DFT results

According to DD-PBE0 on HSE06 geometries, Sb on Si's site in beta-Si3N4 in P63/m (charge 0, spin 1/2, about Cs symmetry, nucleus: Si with 4 N at 1.70 to 1.73 Å, 3.23 Å from the atom with the most spin) (remark: this charge is never the stable one; the isotropic part lacks core polarization) has an isotropic ²⁹Si hyperfine coupling a of -10.0 MHz and an axial ²⁹Si hyperfine coupling b (A∥ = a + 2b) of -1.12 MHz.

According to r2SCAN on HSE06 geometries, Ti on the Si site complexed with a Si vacancy defect in 4H-silicon carbide (4H polytype, charge -3, spin 1/2, on the hexagonal site of Si and the quasi-cubic site of Si, about C1 symmetry, nucleus: Si with 4 C at 1.83 to 1.91 Å, 1.83 Å from the atom with the most spin, the higher in isotropic coupling's size of 2 such) (remark: the isotropic part lacks core polarization) has an isotropic ²⁹Si hyperfine coupling a of 32.6 MHz and an axial ²⁹Si hyperfine coupling b (A∥ = a + 2b) of 0.79 MHz.

According to DD-PBE0 on HSE06 geometries, Al on Si's site next to interstitial Fe in diamond cubic Si in Fd-3m (charge 0, spin 3/2, about Cs symmetry, nucleus: Si with 4 Si at 2.35 to 2.39 Å and 1 Fe at 2.80 Å, 2.8 Å from the atom with the most spin) (remark: the isotropic part lacks core polarization) has an isotropic ²⁹Si hyperfine coupling a of -6.14 MHz and an axial ²⁹Si hyperfine coupling b (A∥ = a + 2b) of 0.61 MHz.

According to PBEsol on HSE06 geometries, a H interstitial defect complexed with an O interstitial defect in zinc blende SiGe in #216 (an ordered alloy, charge 0, spin 1/2, about Cs symmetry, nucleus: Si with 4 Ge at 2.40 Å, 5.98 Å from the atom with the most spin) (remark: this charge is never the stable one; the isotropic part lacks core polarization) has an isotropic ²⁹Si hyperfine coupling a of -23.2 MHz and an axial ²⁹Si hyperfine coupling b (A∥ = a + 2b) of -2.14 MHz.